Task: estimate the HSE06 ΔSCF on r2SCAN geometries result for a Ga atom (neighbours O at 1.88, 1.90 and 1.92 Å; H at 1.58 Å; nearest metal In at 3.05 Å; 1.58 Å from the defect) at an O vacancy holding one H (charge +1; as H on metal; the missing O was bonded to 2 Ga and 1 Zn; nearest metals Ga at 1.8 Å, Ga at 2.1 Å, Zn at 2.7 Å, In at 3.6 Å and In at 3.9 Å) in low-density a-InGaZnO4 model with ρ = 5.24 g·cm⁻³ (remark: not checked against measurements; a learned potential made the glass; without the cell's charged background, about 0.2 eV higher per unit of positive charge).
Answer: core-level Ga 2p binding-energy shift (relative to its element's mean in the defect-free film) 0.58 eV

Q: What does r2SCAN+rVV10//rev-vdW-DF2 give for NCH2CHN adsorbed on Al/Ni-terminated NiAl(110) (remark: the same calculation in rev-vdW-DF2 missed its lab check)?
A: The formation energy (against NH3(g), CH4(g) and H2(g)) is 2.84 eV.

Task: estimate the r2SCAN on PBEsol geometries result for Ti lattice sites left vacant at random in TiN (space group Fm-3m, No. 225) (Ti-site fraction 6%, overall site fraction 2.9/100).
Answer: density of states at the Fermi level 0.36 states/(eV atom)

Task: estimate the transition-state theory on r2SCAN+rVV10 (no better than guessing on published processes) result for the initial uptake of SiHCl3 with no inhibitor on Si(110), with one H on each top Si atom versus amorphous SiO2 with 4.1 OH per nm² (gas-phase precursor at a pressure of 10 Pa) (remark: this method missed its lab check on sticking probabilities; first steps on ideal surfaces, not a film's selectivity; one patch of a glass that a learned potential made; the limits are for a further step that takes 1 s or no time; the slab has a lower form; this approach missed its lab check on selectivity).
Answer: lower limit of log10 of the uptake rate on H-terminated Si(110) over that on SiO2 (400 °C) -14.1, lower limit of log10 of the uptake rate on H-terminated Si(110) over that on SiO2 (500 °C) -12.0, lower limit of log10 of the uptake rate on H-terminated Si(110) over that on SiO2 (600 °C) -10.4, upper limit of log10 of the uptake rate on H-terminated Si(110) over that on SiO2 (400 °C) -9.7, upper limit of log10 of the uptake rate on H-terminated Si(110) over that on SiO2 (500 °C) -8.2 and upper limit of log10 of the uptake rate on H-terminated Si(110) over that on SiO2 (600 °C) -7.0